At the hybrid DFT (HSE06) level, AuAg2Bi4 (space group C2/m) shows an average DOS within approximately ±0.2 eV of the Fermi level of 0.323 states/eV per atom.

According to hybrid DFT (HSE06), Ru2Co2Ag (space group I4mm) (on the lattice of Ru2Co2Cu) (remark: doubtful: it relaxed to a cell whose proportions differ from the given one's by over 8%) has an average DOS within approximately ±0.2 eV of the Fermi level of 0.352 states/eV per atom, a near-EF spin polarization of -26.12 % and a largest atomic spin magnetic moment of 2.277 μ_B.

At the WC level, Sc2PtGa (space group P4/mmm) shows an average DOS within approximately ±0.2 eV of the Fermi level of 0.477 states/eV per atom and an avg. Fermi velocity vF of 4.763 10⁵ m/s.

According to LAK, YScSe (space group P4/nmm) (+1.6% biaxial strain in the (001) plane, other dimensions held) has an average DOS within approximately ±0.2 eV of the Fermi level of 0.755 states/eV per atom.

According to DFT (r2SCAN), Ba2IrO4 (space group I4/mmm) (-0.8% biaxial strain in the (100) plane) has an average DOS within approximately ±0.2 eV of the Fermi level of 0.494 states/eV per atom, a strain energy Es of 1.286 meV/atom and an average in-plane normal stress (+ tensile, − compressive) of -1.738 GPa.

At the MGGAC level, Mn2Fe5Co (space group P4mm) shows an average DOS within approximately ±0.2 eV of the Fermi level of 0.717 states/eV per atom, a near-EF spin polarization of 5.91 % and a largest atomic spin magnetic moment of 2.951 μ_B.

According to optB88-vdW, V3Cr2 (space group I4/mmm) has an average DOS within approximately ±0.2 eV of the Fermi level of 1.158 states/eV per atom.

At the DFT (LDA) level, MoPd8 (space group I4/mmm) (+1.5% biaxial strain in the (001) plane) (remark: doubtful: the average over energy may be far from the value at the Fermi level itself, and can even change the other way) shows an average DOS within approximately ±0.2 eV of the Fermi level of 0.889 states/eV per atom.

According to MS-B86bl, Cd2WMoN4 (space group P-6m2) has an average DOS within approximately ±0.2 eV of the Fermi level of 0.141 states/eV per atom.

According to DFT (r2SCAN), La5P4Sb (space group C2/m) (+0.5% biaxial strain in the (001) plane) has an average DOS within approximately ±0.2 eV of the Fermi level of 0.090 states/eV per atom.

At the hybrid DFT (HSE06) level, Sc2TaMn2 (space group Cmmm) (remark: doubtful: it relaxed to a cell whose proportions differ from the given one's by over 8%) shows an average DOS within approximately ±0.2 eV of the Fermi level of 0.614 states/eV per atom, a near-EF spin polarization of -16.24 % and a largest atomic spin magnetic moment of 4.095 μ_B.

According to DFT (PBEsol), RuGe2 (space group P4/mmm) has an average DOS within approximately ±0.2 eV of the Fermi level of 0.249 states/eV per atom, an avg. Fermi velocity vF of 3.283 10⁵ m/s, a GH of 72.28 GPa, a modulus of elasticity (Hill average) of 186.4 GPa, an elastic stiffness c11 of 277.9 GPa and an elastic stiffness c12 of 71.30 GPa.

According to DFT (r2SCAN), SrPdCu4 (space group P-6m2) (+1.5% biaxial strain in the (0001) plane) (remark: doubtful: the k-mesh, or the interpolation on it, may be too coarse) has an average DOS within approximately ±0.2 eV of the Fermi level of 0.290 states/eV per atom.

According to hybrid DFT (HSE06), Ca4Pd3Zn (space group Pmm2) has an average DOS within approximately ±0.2 eV of the Fermi level of 0.367 states/eV per atom.

According to hybrid DFT (HSE06), CaVCrB6 (space group Imm2) (+0.8% biaxial strain in the (001) plane) has an average DOS within approximately ±0.2 eV of the Fermi level of 0.292 states/eV per atom, a strain energy Es of 1.709 meV/atom and an average in-plane normal stress (+ tensile, − compressive) of 3.627 GPa.

At the DFT (r2SCAN) level, LaHgPb (space group P63mc) (on the lattice of EuHgPb) shows an average DOS within approximately ±0.2 eV of the Fermi level of 0.942 states/eV per atom.